We ran transition-state theory on HSE06-D3(BJ)//r2SCAN+rVV10 on the reaction OH* + CF3COOH → O2CCF3* + H2O on a-SiO₂ (4.1 OH/nm²) (1.45 nm² cell, gas at 10 Pa) (remark: not checked against measurements; one patch of a glass that a learned potential made; the slab has a lower form) and found that its Arrhenius activation energy for product desorption into the gas phase at 250 °C is 0.53 eV and its log10(k_des/s⁻¹) of the gaseous product at 250 °C is 10.6.